formula  symmetry  system  method  remark  maximum zone-center phonon frequency (no LO-TO splitting) [1/cm]
AuBiIn  P63mc  -  PBEsol  without LO-TO splitting  124
PtAuAgZn  P4mm  -  PBEsol  without LO-TO splitting  206
AsGaPTl  R3m  -  r2SCAN  without LO-TO splitting  348
SeTe4Zn5  R3m  -  PBEsol  without LO-TO splitting  220
Al2Bi3GaH3Rb3  R3  +3% uniaxial deformation along [1-100], cell otherwise fixed  PBEsol  without LO-TO splitting  1543
Ca2RhZn3  R-3m  -  PET-MAD-S 1.6 (machine-learned potential)  without LO-TO splitting  220
Nb3VGa2C2  P3m1  -  SevenNet-0 (machine-learned potential)  without LO-TO splitting  619
Cl2MoO2  Cc  -  r²SCAN+rVV10  without LO-TO splitting  978